r2SCAN gives an In atom (neighbours O at 2.02, 2.14, 2.23 and 2.36 Å; H at 1.75 Å; nearest metal In at 3.16 Å; 1.75 Å from the defect) at an O vacancy with one H 2.1 Å away (charge -1; as H on metal; the missing O was bonded to 3 In; the metals nearest to the vacant site are In at 1.7 Å, In at 1.8 Å, In at 2.2 Å, In at 3.6 Å and In at 3.9 Å) in amorphous In-Zn oxide (In:Zn = 5:1) (remark: such values missed their lab check, which had only other elements; a learned potential made the glass; the structure isn't a minimum in HSE06; metals trap two of the electrons, and in HSE06 such forms are almost never as stable as charge +1) a quadrupole coupling C_Q of ¹¹⁵In of -417 MHz and a field-gradient asymmetry η of 0.67.

r2SCAN predicts that an In atom (bonded to 5 O; 3.90 Å from the defect) at an O vacancy holding one H (charge -1; as H on metal; the missing O was bonded to 2 In and 2 Ga; nearest metals In at 1.9 Å, Ga at 2.1 Å, In at 2.2 Å, Ga at 2.3 Å and Ga at 3.4 Å) in In-Ga-O in the amorphous phase (In:Ga at. ratio 2:1) (remark: such values missed their lab check, which had only other elements; a learned potential made the glass; it may ionize in a larger cell; metals trap two of the electrons, and in HSE06 such forms are almost never as stable as charge +1; includes a lasting rearrangement of the glass) has a quadrupole coupling C_Q of ¹¹⁵In of -321 MHz and a field-gradient asymmetry η of 0.82.